{"formula": "Mo₂Pd₃Pt₄", "sg": "C2/m, monoclinic", "xc": "r²SCAN", "D(E_F) [per eV per atom]": 0.57}